Simulation summary

1. Ag2N2C2SO in Pm, #6: PBEsol+D3 electron effective mass 0.74 electron masses
2. TiNb11 in Cmmm, #65, -3% uniaxial strain along [100], other dimensions held: HSE density of states within about 0.4 eV of the Fermi level 1.141 states/eV per atom
3. KrF3 in P21/c, at 1 GPa: r2SCAN+D3(BJ) (remark: without LO-TO splitting) highest zone-center phonon 585 cm⁻¹
4. AgCuIn2S4 in Ama2: MACE-MPA-0 (machine-learned potential) volume 23.5 Å³ per atom
5. Ti3Ru2Fe in P4/mmm, #123, at 3 GPa: rev-vdW-DF2 density of states within about 0.2 eV of the Fermi level 0.345 states/eV per atom
6. ScAl2BP4 in Imm2, #44: MACE-MPA-0 (machine-learned potential) (remark: without LO-TO splitting) highest zone-center phonon 841 cm⁻¹
7. WMo2S5Te in P3m1, #156: r2SCAN+D3(BJ) bulk modulus 58 GPa
8. C5H8Cl8V2O5 in P2_1/c, #14, on the lattice of C5H8Cl8Nb2O5: r2SCAN+D3(BJ) mean distance to the nearest neighbour 1.520 Å, mean distance from the V site to its first shell of neighbours 2.115 Å
9. Hg2Cd2SeTe3 in P3m1, #156: PBE0 calculated smallest direct gap 0.933 eV
10. Mg2Zr4CN in P-3m1, #164: HSE (remark: doubtful: it includes the strain energy of another functional's geometry) formation energy -0.78 eV per atom
11. MAX-phase Ti2AlN, +1.6% uniaxial strain along [0001]: r²SCAN lattice constant a 2.971 Å, lattice constant c 13.83 Å, density 4.296 g/cm³, mean distance to the nearest neighbour 2.275 Å, shortest distance from Ti to its first shell of neighbours 2.083 Å, longest distance from Ti to its first shell of neighbours 2.083 Å; vs expt.: unstrained Ti2AlN (211 MAX phase, P63/mmc): density 4.25 g/cm³; unstrained Ti2AlN (hexagonal H phase, P63/mmc): a = 2.991 Å
12. KCdCrBr6 in P312, #149, -0.5% biaxial strain in the (0001) plane: r²SCAN volume 32.7 Å³ per atom
13. HfTiSiGe in P21/m: optB88-vdW formation energy -0.63 eV per atom
14. CrAlF6 in Fm-3m, #225: SCAN magnetic moment 0.38 μB per atom
15. Co15AgSn4 in P4/mmm, #123: r²SCAN density of states within about 0.4 eV of the Fermi level 0.776 states/eV per atom, spin polarisation near the Fermi level -58.69 %, largest spin moment on one atom 2.027 μB
16. RhCo2Ni in Pmm2, #25: GGA-PBEsol density of states within about 0.2 eV of the Fermi level 1.012 states/eV per atom, mean Fermi velocity 2.831 10⁵ m/s, spin polarisation near the Fermi level -34.32 %, shear modulus (Hill average) 111.4 GPa, Young's modulus (Hill average) 289.2 GPa, largest spin moment on one atom 1.759 μB
17. C22H12N2O2S in P-1, #2, at 4 GPa: rVV10 (remark: doubtful) hole mass (harmonic mean over directions) 2.886 m_e
18. Zr5Cu2In in I4/mmm, #139, on the lattice of Zr5Cu2Al: r²SCAN density of states within about 0.2 eV of the Fermi level 0.799 states/eV per atom
19. C2H6Cd in P21/c: r2SCAN+D3(BJ) formation energy -0.05 eV per atom
20. Ba4Sr3MgGe4 in Pm, +2.25% biaxial strain in the (001) plane: GGA-PBEsol energy relative to the unstrained cell 4.487 meV/atom, mean in-plane stress, positive in tension 0.965 GPa
21. PuSe2 in P4/nmm, #129: r²SCAN volume 23.8 Å³ per atom
22. Ti4RuCo4Ni in P4/mmm, #123, -0.75% biaxial strain in the (001) plane: r²SCAN density of states within about 0.2 eV of the Fermi level 0.899 states/eV per atom, energy relative to the unstrained cell 2.254 meV/atom, mean in-plane stress, positive in tension -3.178 GPa
23. β-SnS in Cmcm, +2% biaxial strain in the (010) plane, other dimensions held: mBJ electron effective mass 0.27 electron masses; vs expt.: unstrained SnS (Pnma): electron mass 0.45 m_e (density-of-states, approximate)
24. brookite (TiO2), +5.4% shear strain between [001] and [100]: rigid-ion Morse (force field) energy relative to the unstrained cell 11.40 meV/atom, shear stress 6.224 GPa
25. RhNi3Cu4 in I4/mmm: GGA-PBEsol volume 11.3 Å³ per atom
26. Au6InSn in P-6m2, #187: mTASK density of states within about 0.2 eV of the Fermi level 0.300 states/eV per atom
27. Y4Cu4Se3STe4 in Pm, #6: HSE formation energy -1.29 eV per atom
28. Re3HfS4Te4 in R3m: GGA-PBEsol density of states within about 0.4 eV of the Fermi level 0.458 states/eV per atom
29. Sc2FeTl4Sn2 in I4/mmm, #139: AM05 volume 23.5 Å³ per atom
30. Ba2GaNbO6 in P4/mmm, #123: HSE (remark: without LO-TO splitting) highest zone-center phonon 707 cm⁻¹
31. MgCrF5 in C2/c, #15: GGA-PBEsol magnetic moment 0.43 μB per atom
32. Nb4Pt5Pd in P4/mmm, #123: GGA-PBEsol lowest optical phonon at the zone centre (negative if imaginary) 44.97 cm⁻¹